First-principles data

Formula & Case & Theory & Remark & BE(F 1s) relative to the Fermi edge with single-line experimental calibration [eV] \\
\hline
clean Ru(0001) surface & F atom (bonded to 3 Ru of the surface; one of 3 alike) of reacted ClF3 (split into Cl (on Ru) and 3 × F (on Ru)), surface coverage 0.99 nm⁻² & PBEsol ΔSCF on r²SCAN+rVV10 geometries & its lab check passed, but had no case like this; other products may be lower & 683.34 \\
clean Ir(111) surface & F atom (bonded to Ir of the surface; one of 3 alike) of reacted SF6 (split into F3S (on Ir) and 3 × F (on Ir)), surface coverage 0.98 nm⁻² & PBEsol ΔSCF on r²SCAN+rVV10 geometries & its lab check passed, but had no case like this; other products may be lower & 682.14 \\